Computed values

Task: estimate the PBEsol ΔSCF on r²SCAN+rVV10 geometries result for a C atom (in C7H11NZr; bonded to 3 H and N; one of 2 alike) of the adsorbed product of the step O-H* + O-Zr(C5H5)(NMe2)2* → (O)2Zr(C5H5)(NMe2)* + HNMe2 (earlier: ZrCp(NMe2)3 binds at O-H and loses NMe2 as HNMe2) on amorphous InGaZnO4 with a surface OH density of 6.9 nm⁻² (adsorbed at a surface density of 0.86 × 10¹⁴ per cm²) (remark: its lab check passed, but had no case like this; one small patch, and a learned potential made the glass; the surface is metastable, as it has a lower form; the product may have lower forms).
Answer: C 1s BE (vs. E_vac of the adsorbate-free surface, one-point calibration to experiment) 290.68 eV